Simulation summary

FeAu₂Cu [P4/mmm, tetragonal]; r²SCAN+rVV10; calculated band-gap energy 0.00 eV
AgHg2AlS4 [I-42m]; HSE06; calculated band-gap energy 1.60 eV